* am-InGaZnO₄, O atom (bonded to 1 In, 2 Ga and 1 Zn at 1.88 to 2.19 Å), melt-quench model no. 6, without defects: HSE06 on r²SCAN geometries (remark: such values missed their lab check; a learned potential made the glass) ¹⁷O quadrupolar coupling constant C_Q -2.29 MHz